First-principles data

With r2SCAN+rVV10 + transition-state theory with a kT/h prefactor, we obtain for a regular Al-O bond near the interface of SiO2 on the polar faces of Al0.25Ga0.75N (0.1 Å into the amorphous SiO2 from interface 1, the metal face, (0001), of Al0.25Ga0.75N against SiO2, total charge 0, reaction: Al-O + H2 → Al-H + H-O) (remark: one path at one site in one model; the reactants have a lower arrangement; not checked against measurements) a lg(kf/s⁻¹), ZPE-corrected, at 125 °C of 5.7 and a lg(kf/s⁻¹), ZPE-corrected, at 400 °C of 8.9.
Calculations on a Zn atom (bonded to 4 O; to 3 O without the defect; 3.04 Å from the defect) at an O vacancy with one H 3.0 Å away (charge -1; as H on metal; the missing O was bonded to 1 In, 1 Ga and 1 Zn; the metals nearest to the vacant site are Zn at 1.6 Å, In at 2.0 Å, Ga at 2.5 Å, Zn at 3.1 Å and Zn at 3.5 Å) in a-InGaZnO₄ model prepared by cooling at 270 K/ps with HSE06 on r2SCAN geometries (remark: such values missed their lab check; a learned potential made the glass; it may ionize in a larger cell; metals trap two of the electrons, and in HSE06 such forms are almost never as stable as charge +1; includes a lasting rearrangement of the glass) yield a C_Q(⁶⁷Zn) of 15.7 MHz.
With PBEsol on rescaled r2SCAN geometries, we obtain for a freestanding 0.7-nm-thick (0001)-oriented thin film of hexagonal titanium (P6₃/mmc) (at 300 K, for charge transport in the [11-20] direction in a slab of 3 atomic planes) (remark: not checked against measurements; functionals differ widely on its moments) a width-normalized ballistic conductance of 10.4 G₀/nm, a conductance per unit cross-section in the ballistic limit of 1.17 ×10¹⁵ S/m², a ballistic conductance per unit area relative to bulk of 1.79, a bulk-normalized conductivity (CRTA, same τ as bulk) of 1.61 and a percentage of ballistic conductance carried by majority-spin electrons of 44 %.
Calculations on the reaction SiH2I2* → SiHI2* + H* on Si-terminated NiSi2(111) precovered with 5.2 CH2CHCH2 per nm² (1.15 nm² cell) with r2SCAN+rVV10//rev-vdW-DF2 (remark: not checked against measurements; the surface itself rearranges; the layer rearranges into a higher form than its reference, and a lower one may exist; the layer has a lower arrangement that the search missed; the search may have missed a lower arrangement of the layer) yield a surface reaction energy ΔE, each adsorbate in its own cell of -0.11 eV.
With r2SCAN+rVV10, we obtain for the reaction Ga(C2H5)3(g) + NH2* → NH(Ga(C2H5)2)* + C2H6(g) (exchange with a surface group; the two bonds swap partners) at a surface In atom on otherwise H-terminated InN(0001) (0.75 ML H coverage, H on an adjacent In, 1.30 nm² surface cell) (remark: the saddle covers only a later part of the step; the surface rearranged as it relaxed) a transition-state Bader charge of the reacting N atom of -1.36 e, a transition-state Bader charge of the reacting H atom of 0.34 e, a transition-state Bader charge of the reacting Ga atom of 1.37 e and a transition-state Bader charge of the reacting C atom of -0.38 e.
With transition-state theory on r2SCAN+rVV10, we obtain for the etch step (*O)SiF3 + Cl(g) → *O• + SiClF3(g) (Cl• breaking the last Si-O back bond, from the Si side; once the site has reacted with 1 HF) on α-quartz SiO₂(0001) at an F density of 9.7 per nm² (simulation cell with a 1.44 nm² cross-section parallel to the surface) (remark: this method missed its lab check on barriers; semilocal DFT tends to lower or remove radicals' barriers; the products lie above the transition state) a lg(k/s⁻¹) at 25 °C, reactant already adsorbed of -9.8 and a lg(k/s⁻¹) at 250 °C, reactant already adsorbed of -0.4.
With r2SCAN ΔSCF on r2SCAN+rVV10 geometries, we obtain for a C atom (bonded to 3 H and N; one of 8 alike) of intact adsorbed Hf(NMe2)4 on adsorbate-free Mo(110) (coverage 0.89 × 10¹⁴ cm⁻²) (remark: not checked against measurements; the hole is probably overscreened in this small cell; a charge-transfer final state, so the main line may lie higher) a core-level C 1s binding-energy shift (relative to C bonded to 3 H and N in gaseous Hf(NMe2)4, a mean over 8 such atoms, after adding the adsorbate-free surface's work function) of 0.31 eV and a final-state (screening) part of the C 1s shift (relative to C bonded to 3 H and N in gaseous Hf(NMe2)4, a mean over 8 such atoms, after adding the adsorbate-free surface's work function) of -1.52 eV.
With r2SCAN with a full core hole, we obtain for an O atom (neighbours Ga at 1.92 Å (which has 4 O), In at 2.15 Å (5 O), In at 2.25 Å (6 O), In at 2.34 Å (6 O); 3.96 Å from the defect) at an O vacancy (charge +2; the missing O was bonded to 1 In and 2 Ga; nearest metals Ga at 2.1 Å, In at 2.3 Å, Ga at 2.4 Å, Ga at 3.0 Å and In at 3.5 Å) in In-Ga-O in the amorphous phase (In:Ga at. ratio 1:1) (1 eV broadening, energies calibrated against the measured ZnO peak) (remark: such values missed their lab check; a learned potential made the glass) an O K-edge absorption onset at a cross section of 0.25 Mb of 531.86 eV, an E_centroid (O K-edge XAS, 528–548 eV) of 538.09 eV, a X-ray absorption peak energy Ep (O K edge, 1st of 2 peaks) of 534.1 eV and an energy of the 2nd of 2 maxima in the oxygen K-edge X-ray absorption spectrum of 537.8 eV.
With r2SCAN, we obtain for an In atom (bonded to 6 O; 2.77 Å from the defect) at an O vacancy (charge +2; the missing O was bonded to 2 In and 1 Ga; nearest metals Ga at 2.6 Å, In at 2.6 Å, In at 2.8 Å, In at 3.2 Å and In at 3.4 Å) in amorphous In-Ga oxide (In:Ga = 2:1) (remark: not checked against measurements; a learned potential made the glass; includes a lasting rearrangement of the glass; without the cell's charged background, about 0.2 eV higher per unit of positive charge; with the core hole its sign may differ) an initial-state In 1s core-level binding energy shift relative to the In average in the defect-free film of 0.50 eV and a ΔEB(In 1s, initial state) with respect to the same site in the defect-free cell of 0.39 eV.
With r2SCAN+rVV10, we obtain for a C atom (bonded to 3 H and C; one of 4 alike) of intact adsorbed Si(OEt)4 on bare, unpassivated (-111) surface of the monoclinic polymorph of HfO₂ (coverage 0.76 × 10¹⁴ cm⁻²) a d(C–H) of 1.09 angstrom, a C-C bond distance of 1.51 angstrom and a vertical distance above the highest heavy atom of the adsorbate-free surface of 2.4 angstrom.
Calculations on a surface Si atom (bonded to 3 N, and to N of the adsorbate; 0.2 Å below the adsorbate-free surface's top heavy atom) beside reacted SiH2(NEt2)2 (split into C8H21N2Si (on N and Si) and H (on Si)) on bare (0001) β-Si₃N₄ (coverage 0.67 × 10¹⁴ cm⁻²) with r2SCAN on r2SCAN+rVV10 geometries (remark: the surface is metastable, as it has a lower form; other products may be lower) yield a Bader effective charge of silicon in the ground state of 3.02 e and an atoms-in-molecules (AIM) charge on Si with the core vacancy present and its charge counted of 2.85 e.
With B3LYP-D4/C-PCM, we obtain for the aqueous cleavage of the Si-O bond of Si(OSiH3)(OH)2-OH (a cluster model of SiO2) by acid hydrolysis with H3O⁺ (3 further explicit waters, etchant at 1 mol/L, associative path) (remark: this method missed its lab check; probably too high, as the hydronium must stay beside the bond) a free energy difference at 25 °C between the two points that fix the ωB97M-V barrier (upper minus lower) of 79.0 kJ/mol.